Simulation summary

## bond scission of adsorbed SiHCH₃ that gives SiCH₃* and H* on tungsten (110)
rev-vdW-DF2 results
remark: this method missed its lab check
barrier height from the adsorbed reactant to the transition state: 0.03 eV

## surface reaction O₂(ads) → 2 O(ads) on Rh(111) with 1.9 preadsorbed EtCp ligands per nm², lateral cell area: 1.57 nm²
rev-vdW-DF2 results
remark: this method missed its lab check on clean surfaces' barriers
barrier height from the adsorbed reactant to the transition state: 0.06 eV
reverse activation energy relative to the separately adsorbed products: 2.42 eV

## cyclo[CH(SiH)CHCHCHCH]* → cyclo[CH(Si)CHCHCHCH]* + H* on δ-Ni₂Si(100) with Ni termination, lattice axes ordered b < a < c
r²SCAN+rVV10//rev-vdW-DF2 results
remark: the same calculation in rev-vdW-DF2 missed its lab check
barrier height from the adsorbed reactant to the transition state: 0.07 eV

## formation of BH* and hfac* from BHOC(CF₃)(CHC(CF₃)(O))* on the (0001) facet of Ru, hfac: hexafluoroacetylacetonate
RPBE//rev-vdW-DF2 results
barrier height from the adsorbed reactant to the transition state: 1.21 eV